Formula & Space group & Case & experiment & Theory & Result \\
\hline
orthorhombic SnAg$_{3}$ & - & ε$_{biax}$ = +3% in the (010) plane & unstrained SnAg3 (Pmmn): band gap 0 eV (a metal, no gap) & DFT (PBE) & theoretical bandgap energy 0.00 eV \\
trigonal MoReS$_{2}$Te$_{2}$ & P3m1 & ε$_{biax}$ = -0.8% in the (0001) plane & - & PBE+D3(BJ) & lattice parameter a 3.250 Å; cell parameter along the c axis 12.90 Å; density 8.464 g/cm3; average distance from each atom to its closest neighbor 2.500 Å; minimum first-shell distance around S 2.359 Å; longest S bond length in the first coordination shell 2.401 Å \\